Ga$_{2}$InCd$_{3}$P$_{3}$Se$_{3}$ (Cm) / PET-OMAD-S (machine-learned potential) / formation energy -0.4 eV/atom
Zn$_{5}$SSe$_{3}$Te (R3m) / DFT-LDA / formation energy -0.5 eV/atom
HfRhPt (Imm2) / r2SCAN meta-GGA / formation energy -0.8 eV/atom
AgTi$_{6}$Ge (P$\bar{6}$m2) / MS1 (remark: doubtful: it includes the strain energy of another functional's geometry) / formation energy -0.2 eV/atom
Ir$_{4}$TiMg$_{3}$ (P4/mmm) / HSE06 hybrid DFT (remark: doubtful: it includes the strain energy of another functional's geometry) / formation energy -0.7 eV/atom
Pb2CdSn2S5 (R-3m) / optB86b-vdW (remark: doubtful: it includes the strain energy of another functional's geometry) / formation energy -0.6 eV/atom
Sn$_{2}$AgMgSr (I$\bar{4}$m2) / r2SCAN meta-GGA / formation energy -0.5 eV/atom
orthorhombic-I zirconium(IV) oxide / MACE-MPA-0 (machine-learned potential) / formation energy -3.5 eV/atom; vs experimental value: ZrO2 (monoclinic, P21/c): formation enthalpy = -263.1 kcal/mol (298 K)